DFT results

r2SCAN+D3(BJ)-ATM predicts that a neutral O interstitial in Ir4Rh5 [I4/mmm] (27-atom cell, Rh-rich) has a formation energy of 2.75 eV. N12 predicts that the ordered Ta₀.₂Nb₀.₈Mn (101) surface [No. 123] (5.9 Å thick) (remark: doubtful: it includes the strain energy of another functional's geometry) has a surface energy per unit area of 3.39 J m⁻². r2SCAN+D3(BJ) gives the Cd₂HgTe₃ (010) surface [No. 9] (20.7 Å thick) an electron affinity of 4.33 eV. HISS gives ordered Hf₀.₅Zr₀.₅SSe [No. 6] a calculated band-gap energy of 1.69 eV. r2SCAN meta-GGA gives the CoCu₂ (11-20) surface [No. 187] (6.2 Å thick) a WF of 4.46 eV. HSE06 hybrid DFT gives the (111) surface of L12 TaRh3 [Pm-3m] (11.1 Å film) (remark: doubtful: it includes the strain energy of another functional's geometry) a surface energy per unit area of 2.73 J m⁻². r2SCAN meta-GGA predicts that a neutral Sb vacancy (4-fold site) in Sr2Pd4SnSb3 [P-4m2] (30-atom cell) has a mean radial shift ⟨Δr⟩ of the defect's first neighbours (negative if inward) of 0.070 Å and a maximum atomic displacement in the host lattice of 0.120 Å. DFT-LDA predicts that the (010) surface of CoAl2Si2 [C2/m] (3.7 Å film) has a D(E) averaged from about 0.2 eV below to about 0.2 eV above E_F of 0.617 states/eV per atom. HSE12s predicts that SrAcFeO4 [I4mm] has a maximum atom-resolved spin moment of 4.227 μ_B. r2SCAN+D3(BJ) predicts that TaWS4 [Pmma] has a D(E) averaged from about 0.4 eV below to about 0.4 eV above E_F of 0.397 states/eV per atom, an isotropic shear modulus μ (Hill approximation) of 37.49 GPa, a modulus of elasticity (Hill average) of 92.98 GPa and an isotropic Poisson ratio (VRH) of 0.240. MACE-MPA-0 (machine-learned potential) predicts that Sr₆SeTe₅ [No. 12] has a mean atomic volume of 36.8 Å³ per atom. DFT (PBEsol) gives a neutral Al vacancy (next to 1 As and 3 Sb) in In4Al3As4Sb3 [R3m] (42-atom cell) (remark: doubtful: it relaxed to a cell whose proportions differ from the given one's by over 8%) a net spin magnetic moment per cell of 0.352 μ_B and a maximum atom-resolved spin moment of 0.059 μ_B.